formula; symmetry; theory; result
Ca2EuSbN; P4/mmm; r²SCAN; "density 5.15 g/cm³; cohesive energy 3.99 eV/atom; states at Fermi level 0.386 per eV per atom"
LiMg₂Pt; Fm-3m, cubic; r²SCAN; "density 6.41 g/cm³; cohesive energy 3.32 eV/atom; states at Fermi level 0.35 per eV per atom"
Li₃Ni₅O₁₀; C2/m, monoclinic; r2SCAN+U; "density 4.71 g/cm³; energy above competing phases 67 meV/atom"
AgBI₄; P-42c, tetragonal; r2SCAN+rVV10; "density 4.74 g/cm³; cohesive energy 2.63 eV/atom"
CaNiO₃; Pnma, orthorhombic; r²SCAN; "density 4.43 g/cm³; cohesive energy 4.97 eV/atom"
CsYMgCl₆; P312, trigonal; r²SCAN; "density 2.49 g/cm³; energy above competing phases 16 meV/atom; cohesive energy 4.02 eV/atom"
Y₂ScB₄N; P6₃/mmc, hexagonal; r²SCAN; "density 4.87 g/cm³; energy above competing phases 62 meV/atom; cohesive energy 6.23 eV/atom; states at Fermi level 0.24 per eV per atom"
half-Heusler MgNiBi; -; r²SCAN; "density 8.14 g/cm³; energy above competing phases -30 meV/atom; cohesive energy 3.09 eV/atom; states at Fermi level 0.48 per eV per atom"
LaAuTe; Pnma, orthorhombic; r²SCAN; "density 8.74 g/cm³; cohesive energy 4.53 eV/atom"
Ni₃O₃(OH); C2/m, monoclinic; r2SCAN+U; "density 5.57 g/cm³; energy above competing phases 93 meV/atom"
ReNClF4; P-1; r2SCAN+rVV10; "density 4.73 g/cm³; cohesive energy 4.23 eV/atom"
Ag₂CoCrO₄; P-3m1, trigonal; r²SCAN; "density 7.15 g/cm³; energy above competing phases 8 meV/atom; cohesive energy 4.49 eV/atom"